{"formula": "dissociation of adsorbed SiH2 into SiH* and H* on Si-terminated t-MoSi2(112) (tetragonal)", "xc": "harmonic transition-state theory on rev-vdW-DF2", "remark": "this method missed its lab check on barriers; the surface itself rearranges; no saddle, as the path falls straight to the products", "log10 kf(200 °C) in s⁻¹": 6.7, "log10 kf(300 °C) in s⁻¹": 7.7, "log10 kf(400 °C) in s⁻¹": 8.4, "log10 of the backward rate constant in site⁻¹ s⁻¹ at 300 °C and unit coverages": 6.0}
{"formula": "Al(CH3)3Cl* + Rh(PF3)2* → Rh(CH3)(PF3)2* + Al(CH3)2Cl* on Rh(111)", "xc": "harmonic transition-state theory on RPBE//rev-vdW-DF2", "remark": "a pose with a barely broken bond is lower; a lower path, on which other bonds change too, may exist; only an estimate, as no saddle converged", "log10 of the forward rate constant in s⁻¹ at 200 °C, per site at unit coverages": 0.5, "log10 of the forward rate constant in s⁻¹ at 300 °C, per site at unit coverages": 2.4, "log10 of the forward rate constant in s⁻¹ at 400 °C, per site at unit coverages": 3.7}